Computed values

InGaZnO4 (amorphous), In atom (bonded to 5 O and 1 H; to 6 O without the defect; 2.33 Å from the defect) at an O vacancy holding one H (charge -1; as H on metal; the missing O was bonded to 3 In and 1 Zn; nearest metals Zn at 1.6 Å, In at 1.9 Å, In at 2.4 Å, In at 2.4 Å and Ga at 3.5 Å) | r2SCAN (remark: not checked against measurements; a learned potential made the glass; metals trap two of the electrons, and in HSE06 such forms are almost never as stable as charge +1; without the cell's charged background, about 0.2 eV higher per unit of positive charge; with the core hole its sign may differ) | initial-state In 1s binding-energy shift (relative to its element's mean in the defect-free film) 0.01 eV | initial-state In 1s binding-energy shift (relative to the same atom without the defect) 0.16 eV